DFT results

When TaAl<sub>2</sub>CaN<sub>4</sub> (space group P-3m1, no. 164) is calculated with r2SCAN+rVV10, the photon-energy span of the optically clear window above the lowest-lying plasmon mode is 1.00 eV, the width of the hyperbolic energy window is 1.40 eV, the CIE 1976 a,b chroma is 16, the L* is 43, the a* is -3 and the b* (yellowness/blueness) is -15. When NaSn2 (space group P6/mmm) is calculated with DFT (r2SCAN), the photon-energy span of the optically clear window above the lowest-lying plasmon mode is 0.10 eV, the width of the hyperbolic energy window is 0.02 eV, the CIE 1976 a,b chroma is 1, the L* is 90, the a* is -1 and the b* (yellowness/blueness) is 1. We ran r2SCAN+rVV10 on NbKO<sub>2</sub>F (space group P4/mmm, no. 123) and found that its photon-energy span of the optically clear window above the lowest-lying plasmon mode is 1.78 eV, its width of the hyperbolic energy window is 0.97 eV, its CIE 1976 a,b chroma is 81, its L* is 59, its a* is 36 and its b* (yellowness/blueness) is 73. We ran r2SCAN+rVV10 on NaHfSeS (space group R-3m) and found that its photon-energy span of the optically clear window above the lowest-lying plasmon mode is 0.43 eV, its width of the hyperbolic energy window is 1.16 eV, its CIE 1976 a,b chroma is 17, its L* is 47, its a* is -14 and its b* (yellowness/blueness) is -10. When Ca2N (space group R-3m) is calculated with r2SCAN+rVV10, the photon-energy span of the optically clear window above the lowest-lying plasmon mode is 0.48 eV, the width of the hyperbolic energy window is 1.01 eV, the CIE 1976 a,b chroma is 2, the L* is 52, the a* is -2 and the b* (yellowness/blueness) is -1. We ran DFT (r2SCAN) on In<sub>2</sub>ZnLi<sub>2</sub> (space group I4<sub>1</sub>/amd, no. 141) and found that its photon-energy span of the optically clear window above the lowest-lying plasmon mode is 0.00 eV, its width of the hyperbolic energy window is 0.00 eV, its CIE 1976 a,b chroma is 35, its L* is 74, its a* is 33 and its b* (yellowness/blueness) is 11. We ran r2SCAN+rVV10 on SeIBr2 (space group Imm2) and found that its photon-energy span of the optically clear window above the lowest-lying plasmon mode is 3.17 eV, its width of the hyperbolic energy window is 3.03 eV, its CIE 1976 a,b chroma is 5, its L* is 78, its a* is -1 and its b* (yellowness/blueness) is 4. We ran DFT (r2SCAN) on Ag<sub>4</sub>TeS<sub>7</sub> (space group R3, no. 146) and found that its photon-energy span of the optically clear window above the lowest-lying plasmon mode is 0.00 eV, its width of the hyperbolic energy window is 0.00 eV, its CIE 1976 a,b chroma is 12, its L* is 41, its a* is -6 and its b* (yellowness/blueness) is -11.